Calculated properties

* (11-20)-oriented Al4PAsSb2 surface (space group P3m1), 4.1 Å slab: LDA EA 3.98 eV